Calculated properties

In the lab, TbO2 (Fm-3m) shows an ordered moment of 6.25 μB (for Tb).
Q: What does HSE give for fluorite TbO2 (space group Fm-3m) (4f electrons in the valence)?
A: The μ_spin(Tb) is 6.61 μ_B.

Experiment gives Tb (P63/mmc) an ordered moment of 9.5 μB (hcp, for Tb, neutron diffraction).
Task: estimate the HSEsol result for hcp terbium metal (space group P63/mmc) (remark: 4f moments left out).
Answer: μ_spin(Tb) 0.36 μ_B